HSE06 gives Al$_{2}$InKTe$_{4}$ [I422] a theoretical band gap E$_{g}$ of 2.63 eV.
HSE06 gives Al2SiO4F2 [Pnma] a theoretical band gap E$_{g}$ of 8.07 eV.
r2SCAN gives Al$_{3}$LuC$_{3}$ [P6$_{3}$/mmc] a V/N of 12.1 Å^3/atom.
r2SCAN gives the (010) face of Ag$_{5}$Mg [Cmmm] a γ$_{surf}$ of 1.01 J/m^2.
Boltzmann equation in r2SCAN predicts that orthorhombic zinc silicon nitride [Pna2$_{1}$] has a relative coherence contribution to the lattice thermal conductivity at 300 K (BTE, r2SCAN) of 0.41 %, a lattice thermal conductivity anisotropy ratio κ$_{max}$/κ$_{min}$ at 300 K (BTE, r2SCAN) of 1.19, a lattice thermal conductivity along the least conductive direction at 300 K (BTE, r2SCAN) of 50.73 W/(m·K), a mean relative phonon linewidth at 300 K (r2SCAN) of 0.8 % and a Tr(κ$_{L}$)/3 at 300 K from DFT (r2SCAN) and the Boltzmann transport equation of 54.38 W/(m·K).
r2SCAN predicts that ThGaSbO$_{6}$ [P312] has a shear modulus μ of 72 GPa and a modulus of elasticity of 191 GPa.
r2SCAN gives the (100) face of Al$_{10}$Fe$_{2}$La [Cmcm] a γ$_{surf}$ of 1.20 J/m^2.
r2SCAN gives BeMgS$_{2}$ [I$\bar{4}$2d] a largest principal value of the r2SCAN BTE lattice thermal conductivity tensor at 300 K of 25.51 W/(m·K) and a κ$_{L}$(isotopically pure)/κ$_{L}$(natural) − 1 (r2SCAN, 300 K) of 3.59 %.
r2SCAN gives TiZn$_{2}$ON$_{2}$ [P2$_{1}$] a density of 5.15 g/cm3, an energy relative to competing phases of -11 meV atom⁻¹ and a cohesive energy (E$_{coh}$) of 4.61 eV atom⁻¹.
r2SCAN+U gives the (100) face of FeCu$_{2}$Na$_{3}$O$_{6}$ [C2/m] a γ$_{surf}$ of 0.71 J/m^2.
r2SCAN+rVV10 predicts that SrMo2O4(AsO4)2 [P21/c] has a V/N of 13.7 Å^3/atom.
Meep, on r2SCAN predicts that Cu$_{3}$LaSi$_{2}$ [C2/m] has an extinction ratio of the wire-grid polariser at a wavelength of 365 nm of 26.0 dB and a transmittance of the wire-grid polariser at a wavelength of 365 nm of 65 %.
r2SCAN gives YInN2 [Pmma] an incompressibility of 138 GPa.
r2SCANh predicts that Ba2LuBiO6 [R-3] has a formation energy from the elements of -2.67 eV atom⁻¹.
r2SCAN gives the (010) surface of Cs2Te2 [Pbam] an ionization energy of 2.91 eV.
r2SCAN predicts that the (20-1) surface of In2V2O7 [C2/m] has a γ$_{surf}$ of 0.90 J/m^2.